{"compound": "splitting of chemisorbed SiH₂F₂ into adsorbed SiH₂F and a fluorine adatom on Si-terminated Mo₅Si₃(110)", "method": "rev-vdW-DF2", "remark": "it probably has a faster way to split", "F–Si distance in the transition state, breaking bond [Å]": 2.43, "abs(ν_imag) at the TS, rigid slab [1/cm]": 129, "net atomic Bader charges summed over the adsorbate in the transition state [e]": -1.00, "ΔE_ZPE‡ for the forward reaction [eV]": -0.06}